DFT results

trigonal TaFeTe2 (P3m1), UUD spin structure
functional: HSEsol
calculated bandgap energy: 0.0 eV

rhombohedral S, at a pressure of 1.5 GPa
functional: evGW0@r2SCAN
calculated bandgap energy: 3.7 eV
observed: S (Fddd) at ambient pressure: band gap 2.5 eV

cubic LiNbRuSi (F-43m)
functional: GW (G0W0 from r2SCAN)
calculated bandgap energy: 0.4 eV

trigonal CsScMnI6 (P312)
functional: HSE06 hybrid DFT
calculated bandgap energy: 3.2 eV

YGe2 (I4/mmm)
functional: HSE12s
calculated bandgap energy: 0.0 eV
observed: YGe2 (phase not stated): band gap 0 eV (a metal, no gap)

tetragonal CdSn4S2Te3 (I4/mmm), using the PbSn4S2Te3 cell parameters
functional: HSE06 hybrid DFT
calculated bandgap energy: 0.0 eV

tetragonal TiGeO4 (I-4), (001)-plane biaxial strain: -0.75%
functional: PBEsol+DMFT
calculated bandgap energy: 6.0 eV

tetragonal CuBiS2 (I-42d)
functional: DFT-LDA
remark: doubtful: the gap is so narrow that the bands may be crossed or inverted
calculated bandgap energy: 0.0 eV
observed: CuBiS2 (Pnma): band gap 1.65 eV (approximate value)

hexagonal TaCu3Al2 (P6_3/mmc)
functional: GAM
calculated bandgap energy: 0.0 eV

C2H3AgClN (P21/m), at 4.5 GPa
functional: SG4
calculated bandgap energy: 2.9 eV

triclinic C6H4F8N2O6 (P-1)
functional: r2SCAN+D3(BJ)
calculated bandgap energy: 4.8 eV

Hf5SSe4Te5 (P3m1), on the lattice of Pt5SSe4Te5
functional: HSE06 hybrid DFT
calculated bandgap energy: 0.0 eV

orthorhombic SnPtO4 (Cmmm), (100)-plane biaxial strain: +1.5%
functional: HSE06 hybrid DFT
calculated bandgap energy: 1.4 eV

cubic ReCo2Ge (Fm-3m), using the MnCo2Ge cell parameters
functional: r2SCAN-L
calculated bandgap energy: 0.0 eV

SrTiO3 (P4mm)
functional: GW (G0W0 from PBE)
calculated bandgap energy: 3.4 eV
observed: SrTiO3 (cubic perovskite, Pm-3m): band gap 3.25 eV

monoclinic MgLaNi (C2/m), at a pressure of 2 GPa
functional: AM05
calculated bandgap energy: 0.0 eV

hexagonal CdSe (P6_3/mmc)
functional: HSE06 hybrid DFT
calculated bandgap energy: 1.2 eV
observed: CdSe (P63mc): band gap 1.73 eV (bulk)

hexagonal Ni7Sn (P-6m2), using the Ni7Ge cell parameters
functional: DFT (PBEsol)
calculated bandgap energy: 0.0 eV

C4H7I2NS2 (Cc), at 5 GPa
functional: HISS
calculated bandgap energy: 3.6 eV

cubic LaPd2 (Fd-3m), using the YbPd2 cell parameters
functional: HSE06 hybrid DFT
calculated bandgap energy: 0.0 eV

triclinic C32H30O8S2 (P-1), at a pressure of 2 GPa
functional: DFT-LDA
calculated bandgap energy: 0.7 eV

orthorhombic Be2C3 (Pnnm)
functional: HSE06 hybrid DFT
calculated bandgap energy: 1.8 eV

In5Ga3Te8 (Pm), +1% biaxial strain in the (001) plane
functional: HSE06 hybrid DFT
calculated bandgap energy: 0.0 eV

tetragonal MgAu5Sn (P4/mmm)
functional: HSEsol
calculated bandgap energy: 0.0 eV